{"compound": "rhombohedral Al₄C₅Zr₂", "space_group": "R3̄m", "method": "TM", "density of states within about 0.4 eV of the Fermi level [states/eV per atom]": 0.169}
{"compound": "orthorhombic As₂Ga₄NP", "space_group": "Pmm2", "system": "Sb_N, 1 in 4", "method": "GGA-PBEsol", "remark": "doubtful: the average over energy may be far from the value at the Fermi level itself, and can even change the other way", "density of states within about 0.4 eV of the Fermi level [states/eV per atom]": 0.058}
{"compound": "rhombohedral GdIn", "space_group": "R3̄m", "method": "HSE", "density of states within about 0.4 eV of the Fermi level [states/eV per atom]": 0.530, "spin polarisation near the Fermi level [%]": 17.97, "largest spin moment on one atom [μB]": 7.193}
{"compound": "hexagonal ClHOSr", "space_group": "P6₃mc", "system": "I_Cl, 1 in 8", "method": "DD-RSH-CAM", "computed widest gap near the Fermi level [eV]": 7.739, "computed gap between filled and empty levels [eV]": 7.739}
{"compound": "tetragonal Ge₃LaNi", "space_group": "I4mm", "system": "Si_Ge (5-fold site), 1 in 15", "method": "optB86b-vdW", "density of states within about 0.4 eV of the Fermi level [states/eV per atom]": 0.285}
{"compound": "tetragonal AlCo₂Ir (1 1 0)", "space_group": "P4/mmm", "system": "3.7 Å film", "method": "HSE", "work function [eV]": 4.43}
{"compound": "hexagonal CoRh₃", "space_group": "P6₃/mmc", "system": "Au_Rh, 1 in 18", "method": "HSE", "remark": "doubtful: it includes the strain energy of another functional's geometry", "substitution energy [eV]": -0.45}
{"compound": "trigonal PdSSe", "space_group": "P3m1", "method": "rMS-RPBEl", "density of states within about 0.4 eV of the Fermi level [states/eV per atom]": 0.328}